Th2Ge (I4/mcm); r2SCAN; ΔH$_f$: -0.64 eV per atom
ScInTe$_3$ (scandium indium telluride) (Pnma); r²SCAN+rVV10; ρ: 5.46 g/cm^3; energy relative to competing phases: 46 meV/atom; cohesive energy per atom: 3.76 eV per atom
tetragonal LiInO$_2$; HSE06; cell volume per atom: 10.9 Å3/atom
Li3F2 (R-3m); r²SCAN+rVV10; ρ: 1.93 g/cm^3; energy relative to competing phases: 78 meV/atom; cohesive energy per atom: 3.81 eV per atom; density of states at the Fermi level: 0.07 per eV per atom
LiLa2MoO6 (P21/c); r²SCAN+U; theoretical band-gap energy: 1.30 eV
TaNiOs intermetallic (P2$_1$/m); r2SCAN; net magnetization: 0.00 Bohr magnetons per atom
Sc4GeS3 (Cmmm), (201) surface; r2SCAN; surface formation energy: 0.67 J/m^2
MgSb$_2$Te$_4$ (R-3m); r²SCAN+rVV10; ρ: 5.92 g/cm^3; energy relative to competing phases: 18 meV/atom; cohesive energy per atom: 2.86 eV per atom
Mg$_2$CdZn$_2$Te$_5$ (magnesium cadmium zinc telluride) (C2); r²SCAN+rVV10; total (electronic + ionic) dielectric constant: 9.0
CuTiPS$_5$ (P-1); a photodiode's simulation (drift-diffusion, with HSE06's gap and AMSET on r²SCAN's bands); bandwidth (BW) as a photodiode: 2.17 GHz; bandwidth-efficiency product (BEP): 2.17 GHz; saturation photocurrent density: 133.1 A/cm²; QE at 213 nm: 100 %
LiBa$_3$Zr$_5$Nb$_3$O$_{21}$ (Cmc2$_1$); TASK; theoretical direct–fundamental bandgap difference (TASK): 0.00 eV
wurtzite-derived Zn$_3$MoN$_4$; r2SCAN; net magnetization: 0.00 Bohr magnetons per atom
Sc$_4$CoNi$_2$ intermetallic (R-3m); r2SCAN; net magnetization: 0.00 Bohr magnetons per atom
V2O3(OH)2 (C2/m); r²SCAN+rVV10; ρ: 3.62 g/cm^3; energy relative to competing phases: 50 meV/atom; cohesive energy per atom: 5.29 eV per atom
ordered Mg$_{0.75}$Hg$_{0.25}$S (P-43m); r²SCAN with independent particles and HSE06's gap; ν$_d$: 12.7; polarization-dependent absorption edge shift: 0.00 eV; IPA optical dielectric constant: 4.59
LaAgOTe (P4/nmm); HSE06; net magnetization: 0.00 Bohr magnetons per atom